tetragonal Pt₂AuAl₂ (P4/mbm, no. 127) by r²SCAN => reflectance dip wavelength 730 nm, reflectivity at the bottom of the spectral dip 50 %
orthorhombic Rb₇TeCl₅ (Cmcm, no. 63) by r²SCAN+rVV10 => number of electrons in occupied 3p states per Cl atom 5.8, DOS-weighted average of E − E_VBM over occupied Cl 3p states -3.61 eV